Calculated properties

When ZnCu4La5 in P4/mmm is calculated with r2SCAN, the shear modulus is 22.4 GPa, the Young's modulus is 59.2 GPa, the Poisson ratio is 0.32, the density is 6.82 g/cm³, the hydrostatic bulk modulus is 55.2 GPa and the universal anisotropy index is 0.03.
When NiYNaH6 in F-43m is calculated with r2SCAN, the field gradient Vzz (Na) is 0.10 ×10²¹ V/m², the field gradient's asymmetry (Na) is 0.00, the quadrupole coupling size (Na) is 0.249 MHz, the highest NQR line (Na) is 0.125 MHz, the field gradient Vzz (Y) is 0.59 ×10²¹ V/m² and the field gradient's asymmetry (Y) is 0.00.
When Pu3KCs2O12 in R-3m is calculated with r2SCAN+U, the nearest neighbours (Pu–O) is 1.79 Å, the nearest neighbours (K–O) is 2.91 Å and the nearest neighbours (Cs–O) is 3.08 Å.
We ran r2SCAN on Ir3Ni in P4/mmm and found that its computed band gap is 0.00 eV.
We ran r2SCAN on TiAs2 in C2/m and found that its electrons per atom (filled shells, Ti 3d) is 3.0, its band centre from the Fermi level (filled shells, Ti 3d) is -2.29 eV, its electrons per atom (filled shells, As 4s) is 1.7, its band centre from the Fermi level (filled shells, As 4s) is -11.29 eV, its electrons per atom (filled shells, As 4p) is 3.5 and its band centre from the Fermi level (filled shells, As 4p) is -3.76 eV.
We ran r2SCAN on InAg3Ba3 in Cmcm and found that its states at the Fermi level per eV per atom of its element (Ba 5d) is 0.90, its states at the Fermi level per eV per atom of its element (Ag 4d) is 0.040, its states at the Fermi level per eV per atom of its element (In 5s) is 0.031 and its states at the Fermi level per eV per atom of its element (In 5p) is 1.15.
When AlCa6Sb2 in P-62m is calculated with r2SCAN+rVV10, the computed band gap with spin-orbit coupling is 0.00 eV.
We ran r2SCAN on SrTiAsO in P63mc and found that its quadrupole coupling size (Ti) is 17.5 MHz, its highest NQR line (Ti) is 3.73 MHz, its field gradient Vzz (As) is 3.73 ×10²¹ V/m², its field gradient's asymmetry (As) is 0.21, its quadrupole coupling size (As) is 28.1 MHz and its highest NQR line (As) is 14.1 MHz.
We ran r2SCAN on Sn4Rh4La3 in Immm and found that its interband ε2 (0.5 eV) is 47, its interband ε2 (0.75 eV) is 28, its interband ε2 (1 eV) is 26, its interband ε2 (1.25 eV) is 26, its interband ε2 (1.5 eV) is 28 and its interband ε2 (2 eV) is 18.
We ran r2SCAN on ZnCo3Zr4 in Pmm2 and found that its states at the Fermi level per eV per atom of its element (Zr 4d) is 0.69, its states at the Fermi level per eV per atom of its element (Co 3d) is 0.36 and its states at the Fermi level per eV per atom of its element (Zn 3d) is 0.014.
When RbZn2In2F7 in R32 is calculated with r2SCAN, the electron density of states mass is 2.9 m_e, the effective density of conduction states at 300 K is 1.2e+20 per cm³, the distance to the next conduction band is 1.61 eV, the hole mass is 0.73 m_e, the hole density of states mass is 0.79 m_e and the effective density of valence states at 300 K is 1.8e+19 per cm³.
When Al5SrBa4Ge in P-6m2 is calculated with r2SCAN, the permittivity at 633 nm (ε1) is 1.5 and the permittivity at 633 nm (ε2) is 21.